Simulation summary

TaIrRh (P63/mmc) was studied in r2SCAN+SOC, where its density of states within about 0.4 eV of the Fermi energy equals 0.615 states/eV per atom.
Within r2SCAN+SOC, a Ti-on-Zr substitution (Ti_Zr) (site 3 of 3) in monoclinic Zr5C3N2 (#12) (1 out of 15) is found to have a density of states within about 0.4 eV of the Fermi energy of 0.230 states/eV per atom.